First-principles data

| compound | symmetry | functional | near-Fermi-level density of states (DOS, window half-width ≈ 0.4 eV) [states/eV per atom] |
|---|---|---|---|
| tetragonal Ge<sub>5</sub>C | No. 119 | GFN1-xTB (tight binding) | 0.083 |
| TiMoN2 | P63/mmc | DFT (LDA) | 0.518 |
| rhombohedral strontium calcium iridium oxide SrCaIr<sub>3</sub>O<sub>8</sub> | No. 160 | DFT (r2SCAN) | 0.444 |
| fcc Ir | - | PW91 | 0.872 |